Crystal	Symmetry	System	Functional	Remark	Result
In4Se3S	Pm	sheet, 2 layers	HISS	-	calculated energy band gap 2.26 eV
Sb6S2Te7	#12	(100)-oriented surface, 8.3 Å film	DFT-r2SCAN	-	surface formation energy 0.16 J m-2
Sc4GeTe3	#65	As on the Ge site, 1 in 4	MGGAC	-	N(E) within ~0.4 eV of EF 0.499 states/eV per atom
SrCaZn2Si2	#164	neutral Ca antisite on the Zn site, 24-atom cell, from the pure elements	DFT-HSE06	doubtful: it includes the strain energy of another functional's geometry	formation energy E_f 1.99 eV
chalcopyrite AgAlTe2	-	Ti on the Al site, 25% Ti	rVV10	-	net magnetic moment of the simulation cell (spin only) 1 μ_B; highest spin moment of any atom 0.859 μ_B
Ti2NbAl9	I4/mmm	Sc substituting for Ti, 1 in 8	DFT-r2SCAN	-	N(E) within ~0.4 eV of EF 0.349 states/eV per atom
NiSn2	#62	(010)-oriented surface, 6.0 Å film	DFT (LDA)	-	vacuum work function 4.46 eV
TiAuAl	#107	Pb on the Al site, 1 in 9	SCAN	doubtful: it includes the strain energy of another functional's geometry	substitution energy E_sub 1.99 eV
D019 Co3Pt	-	-	HSE03	doubtful: the run may have ended in a false, metastable or unconverged electronic or spin state	N(E) within ~0.4 eV of EF 0.458 states/eV per atom; degree of spin polarisation around EF -60.73 %; highest spin moment of any atom 2.180 μ_B
Nb3Si2	#127	-	r²SCAN+rVV10	-	N(E) within ~0.4 eV of EF 0.545 states/eV per atom
SrPdSb	#194	Au on the Pd site, 1 in 12	PET-MAD-S 1.6 (machine-learned potential)	-	substitution energy E_sub 0.00 eV
PtPd2Ni4	#160	Cu on the Ni site (next to 6 Ni, 3 Pd and 3 Pt), 6.25% Cu	PBEsol+DMFT	-	max. long-lived d moment (PM state) 0.676 μ_B; highest instantaneous on-site magnetic moment of the d electrons 1.056 μ_B
Li2PdZnO4	#10	-	vdW-DF	-	volume 10.1 A^3/atom
Si11C3	#8	As on the Si site (site 7 of 11), 1 in 33	DFT-HSE06	-	N(E) within ~0.4 eV of EF 0.102 states/eV per atom
Mg4PdZn2	#166	(0001)-oriented surface, 14.4 Å film	DFT-HSE06	-	calculated energy band gap 0.00 eV
Ni3Cu3Al2	R3m	neutral Al-on-Cu antisite (next to 4 Al, 1 Cu and 3 Ni), 32-atom cell, from the pure elements	DFT (LDA)	doubtful: it includes the strain energy of another functional's geometry	formation energy E_f -0.45 eV